r2SCAN+rVV10 run on vacuum-separated Hf0.5Zr0.5O2 (011) slab containing 8 cation planes and constructed from the non-centrosymmetric orthorhombic structure (space group Pca2_1), polar axis [001], Hf planes alternating with Zr planes, NH-for-O substitution at a coverage of 1 per 37 Å² on each surface (remark: not checked against measurements; it may have no barrier to the lower form; only metastable) finished: spacing between cation layers 1 and 2 (counted from the polarization's positive face) = 1.388 Å, spacing between cation layers 2 and 3 (counted from the polarization's positive face) = 2.008 Å, spacing between cation layers 3 and 4 (counted from the polarization's positive face) = 1.726 Å, spacing between cation layers 4 and 5 (counted from the polarization's positive face) = 2.019 Å, spacing between cation layers 5 and 6 (counted from the polarization's positive face) = 1.550 Å, spacing between cation layers 6 and 7 (counted from the polarization's positive face) = 1.940 Å
r2SCAN+rVV10 run on (010) slab in vacuum with 10 cation layers cleaved from bulk θ-Al2O3 (space group C2/m), top and bottom surfaces each with 3 H2O added per 64 Å², Miller indices of the 11.8 × 2.9 × 5.6 Å cell (remark: not checked against measurements) finished: spacing between cation layers 1 and 2 (counted from the surface, mean of both faces) = 1.359 Å, spacing between cation layers 2 and 3 (counted from the surface, mean of both faces) = 1.501 Å, spacing between cation layers 3 and 4 (counted from the surface, mean of both faces) = 1.440 Å, spacing between cation layers 4 and 5 (counted from the surface, mean of both faces) = 1.459 Å, spacing between cation layers 5 and 6 (counted from the surface, mean of both faces) = 1.449 Å